Calculated properties

[r²SCAN+rVV10] Si0.5Ge0.5(100)-(2×1), with one H on each dimer atom, etch step F2(g) → 2 F (together on its neighbour Si), with the surface's Si-Si and Si-Ge parted, and Si-Ge formed (the first reaction of F2 near the Si-Si back bond of (*Ge)(*GeH)(*Si)SiH), near the site: one Si that starts bonded to Si at 2.36, Si at 2.36, Si at 2.39 and Ge at 2.41 Å, 1.22 nm² cell (remark: one random arrangement of the alloy): change Δp in the outward component of the cell's electric dipole moment from the starting surface to the final state with products adsorbed = -0.10 e Å
[r²SCAN+rVV10] β-Si₃N₄(0001) with respective NH₂ and NH surface densities of 6.0 and 6.0 nm⁻², reaction N-H* + LaCp3 → N-La(C5H5)2* + CpH (first ligand exchange), periodic cell with a 1.50 nm² cross section: net change over the step in the simulation cell's out-of-plane dipole (positive outwards, initial surface to final surface, any gas-phase product removed) = -0.68 e Å
[r²SCAN+rVV10] otherwise H-terminated Si(001)-(2×1), reaction CH3* + H* → CH4(g) (recombinative desorption) at facing atoms of two dimer rows (Si-CH3 and Si-H), periodic cell with a 2.36 nm² cross section: μ_z(TS) − μ_z(initial surface) per cell with z pointing out of the surface = 0.02 e Å, Hirshfeld charge at the TS geometry of the H atom taking part in the reaction = -0.02 e, Hirshfeld charge at the TS geometry of the C atom taking part in the reaction = -0.12 e, net change over the step in the simulation cell's out-of-plane dipole (positive outwards, initial surface to final surface, any gas-phase product removed) = -0.13 e Å
[r²SCAN+rVV10] bare Ge(111), with adatoms and rest atoms (2×2), etch step CH3Cl(g) → CH3 (on 1 Ge) + Cl (on 1 Ge) (CH3Cl breaking its C-Cl bond), periodic slab with a lateral area of 1.66 nm²: change in the slab's outward dipole per simulation cell on going from the unreacted surface to the saddle point = -0.05 e Å, charge q on the reacting Ge at the TS geometry by Hirshfeld partitioning = 0.10 e, charge q on the reacting C at the TS geometry by Hirshfeld partitioning = -0.06 e, charge q on the reacting Cl at the TS geometry by Hirshfeld partitioning = -0.12 e, change Δp in the outward component of the cell's electric dipole moment from the starting surface to the final state with products adsorbed = -0.20 e Å